DFT results

DFT-r2SCAN gives orthorhombic CrTiZrN3 in Imm2, no. 44 a density of states within about 0.2 eV of the Fermi level of 0.311 states/eV per atom, a spin polarisation near the Fermi level of -20.37 % and a largest spin moment on one atom of 2.815 μB.
DFT-PBE gives TiVC2 in R-3m a density of states within about 0.2 eV of the Fermi level of 0.423 states/eV per atom and a mean Fermi velocity of 4.039 10⁵ m/s.